Calculated properties

Formula  Space group  Method  Remark  E_form [eV per atom]  measured
HgBe2P2  P-3m1  PET-MAD-S 1.6 (machine-learned potential)  -  0.0  -
Sn3Se2Te  P-3m1  AM05  doubtful: it includes the strain energy of another functional's geometry  -0.4  -
Zr2TiN  P63/mmc  PBEsol  -  -0.9  -
Heusler TiPd2Al  Fm-3m  LDA  -  -0.8  -
LiBSiO4  I-4  PBEsol  -  -2.7  -
rock-salt scandium(III) nitride  -  PBEsol  -  -2.1  formation enthalpy -285 kJ/mol (298 K)
B2 ScCu  Pm-3m  r2SCAN  -  -0.3  -
Hf2NbCN2  P-3m1  LDA  -  -1.6  -
Ta2GeSi3  P4mm  PBE  -  -0.3  -
BaAu5  P6/mmm  LDA  -  -0.4  -
CdSnS2  P-6m2  PET-MAD-S 1.6 (machine-learned potential)  -  -0.5  -
GaAlSb2  R-3m  LDA  -  0.0  -